- β-Si3N4(0001) surface with 6.0 NH2/nm² and 6.0 NH/nm², reaction N-H* + CoCp2 → N-Co(C5H5)* + CpH (first ligand exchange), 1.50 nm² supercell: r2SCAN+rVV10 (remark: this method missed its lab check on barriers; a spin crossing wasn't calculated) activation barrier (from the adsorbed state) 1.98 eV, transition-state energy (relative to the separated reactants) 1.44 eV, reverse barrier (from the adsorbed products) 0.35 eV, overall barrier (largest rise from any state to a later one, desorption included) 1.98 eV